Calculated properties

Y3CoO [P4/mbm] by HSE06 (remark: doubtful: it includes the strain energy of another functional's geometry) => formation energy -1.1 eV per atom